Task: estimate the DFT (LDA) result for the (110) surface of TaTcIrAl (F-43m) (13.1 Å film).
Answer: density of states within about 0.2 eV of the Fermi level 0.437 states/eV per atom

Q: What does DFT (r2SCAN) give for monoclinic CoPd2(001) surface (No. 12) (t_film = 11.9 Å)?
A: The density of states within about 0.2 eV of the Fermi level is 0.753 states/eV per atom, the spin polarisation near the Fermi level is -66.58 % and the largest spin moment on one atom is 2.271 μB.

Task: estimate the hybrid DFT (HSE06) result for monoclinic Zr2IrP(001) surface (No. 11) (t_film = 7.1 Å).
Answer: density of states within about 0.2 eV of the Fermi level 0.342 states/eV per atom

Q: What does r2SCAN+D3(BJ) give for tetragonal Y3AgZn2(110) surface (No. 123) (t_film = 5.0 Å)?
A: The density of states within about 0.2 eV of the Fermi level is 1.225 states/eV per atom.

Task: estimate the DFT (r2SCAN) result for the (100) surface of RhPt8Pd2 (C2/m) (13.6 Å film).
Answer: density of states within about 0.2 eV of the Fermi level 1.707 states/eV per atom

Task: estimate the DFT (PBEsol) result for trigonal Sc3Ru2Ir(10-10) surface (No. 164) (t_film = 11.7 Å).
Answer: density of states within about 0.2 eV of the Fermi level 0.609 states/eV per atom

Task: estimate the hybrid DFT (HSE06) result for tetragonal YTaGe(100) surface (No. 129) (t_film = 4.0 Å).
Answer: density of states within about 0.2 eV of the Fermi level 0.823 states/eV per atom

Task: estimate the hybrid DFT (HSE06) result for orthorhombic hafnium monoboride(001) surface (No. 63) (t_film = 11.2 Å).
Answer: density of states within about 0.2 eV of the Fermi level 0.392 states/eV per atom

Q: What does DFT (r2SCAN) give for orthorhombic Ba3Au(110) surface (No. 63) (t_film = 8.4 Å)?
A: The density of states within about 0.2 eV of the Fermi level is 1.328 states/eV per atom.

Task: estimate the HSEsol result for orthorhombic NbCoP(100) surface (No. 62) (t_film = 9.1 Å).
Answer: density of states within about 0.2 eV of the Fermi level 0.381 states/eV per atom

Task: estimate the DFT (LDA) result for monoclinic Zr6MoAg(100) surface (No. 12) (t_film = 11.6 Å).
Answer: density of states within about 0.2 eV of the Fermi level 1.092 states/eV per atom

Q: What does DFT (PBEsol) give for the (0001) surface of Fe3Ni (R-3m) (4.8 Å film)?
A: The density of states within about 0.2 eV of the Fermi level is 1.051 states/eV per atom, the spin polarisation near the Fermi level is -53.02 % and the largest spin moment on one atom is 2.841 μB.

Task: estimate the HSE03 result for tetragonal Y4Au5In(110) surface (No. 123) (t_film = 5.0 Å).
Answer: density of states within about 0.2 eV of the Fermi level 0.683 states/eV per atom

Task: estimate the DFT (LDA) result for tetragonal Sc3Ir2Zn(101) surface (No. 123) (t_film = 9.1 Å) (remark: doubtful).
Answer: density of states within about 0.2 eV of the Fermi level 0.825 states/eV per atom

Q: What does DFT (r2SCAN) give for tetragonal RuRh2Pt(100) surface (No. 119) (t_film = 9.5 Å) (remark: doubtful)?
A: The density of states within about 0.2 eV of the Fermi level is 1.430 states/eV per atom.

Q: What does DFT (PBEsol) give for orthorhombic BaRhIn2(001) surface (No. 63) (t_film = 4.0 Å)?
A: The density of states within about 0.2 eV of the Fermi level is 1.329 states/eV per atom.

Q: What does r2SCAN+rVV10 give for a sheet of HfSbS4 (C2/m) (1 layer)?
A: The density of states within about 0.2 eV of the Fermi level is 0.309 states/eV per atom.

Q: What does DFT (r2SCAN) give for tetragonal CoPtCu2(100) surface (No. 119) (t_film = 5.5 Å)?
A: The density of states within about 0.2 eV of the Fermi level is 0.470 states/eV per atom, the spin polarisation near the Fermi level is -36.72 % and the largest spin moment on one atom is 2.136 μB.

Q: What does DFT (PBEsol) give for tetragonal TiTaCu(100) surface (No. 129) (t_film = 4.8 Å)?
A: The density of states within about 0.2 eV of the Fermi level is 0.936 states/eV per atom.

Q: What does DFT (r2SCAN) give for tetragonal Y5AgIn4 (No. 123)?
A: The density of states within about 0.2 eV of the Fermi level is 0.612 states/eV per atom.

Task: estimate the hybrid DFT (HSE06) result for the (110) surface of RhCoZnSn (F-43m) (8.6 Å film).
Answer: density of states within about 0.2 eV of the Fermi level 0.338 states/eV per atom, spin polarisation near the Fermi level -10.93 % and largest spin moment on one atom 1.826 μB

Task: estimate the hybrid DFT (HSE06) result for the (100) surface of NbW8 (I4/mmm) (9.5 Å film).
Answer: density of states within about 0.2 eV of the Fermi level 0.470 states/eV per atom

Task: estimate the DFT (r2SCAN) result for tetragonal Ba4MgIn(110) surface (No. 123) (t_film = 6.0 Å) (remark: doubtful).
Answer: density of states within about 0.2 eV of the Fermi level 1.146 states/eV per atom

Q: What does DFT (r2SCAN) give for the (100) surface of Ta2NbMo5 (I4/mmm) (4.5 Å film)?
A: The density of states within about 0.2 eV of the Fermi level is 1.181 states/eV per atom.

Task: estimate the hybrid DFT (HSE06) result for triclinic Ag3Br2Cl2 (No. 2).
Answer: density of states within about 0.2 eV of the Fermi level 0.228 states/eV per atom

Q: What does DFT (r2SCAN) give for orthorhombic Ca3Zn4(010) surface (No. 71) (t_film = 8.8 Å)?
A: The density of states within about 0.2 eV of the Fermi level is 0.785 states/eV per atom.

Q: What does hybrid DFT (HSE06) give for the (11-20) surface of Sc4InC2S (P-6m2) (6.7 Å film)?
A: The density of states within about 0.2 eV of the Fermi level is 0.187 states/eV per atom.

Task: estimate the hybrid DFT (HSE06) result for Cr4AuGeC2 (P-6m2).
Answer: density of states within about 0.2 eV of the Fermi level 0.546 states/eV per atom

Q: What does OFR2 give for ZrNiBi (Cmcm)?
A: The density of states within about 0.2 eV of the Fermi level is 0.589 states/eV per atom.

Task: estimate the DFT (LDA) result for tetragonal Sc2ZrIn(100) surface (No. 139) (t_film = 10.9 Å).
Answer: density of states within about 0.2 eV of the Fermi level 1.647 states/eV per atom

Q: What does DFT (PBEsol) give for orthorhombic LiLaSn2 (No. 63)?
A: The density of states within about 0.2 eV of the Fermi level is 0.301 states/eV per atom.

Task: estimate the DFT (PBEsol) result for the (110) surface of In8Sn3 (C2/m) (8.7 Å film).
Answer: density of states within about 0.2 eV of the Fermi level 0.392 states/eV per atom